Simulation summary

With r²SCAN, we obtain for HfNbSn (space group I4/mmm, #139) a magnetic moment of 0.00 Bohr magnetons per atom.

Calculations on Sc5MgZn6 (space group Immm) with r²SCAN yield a magnetic moment of 0.00 Bohr magnetons per atom.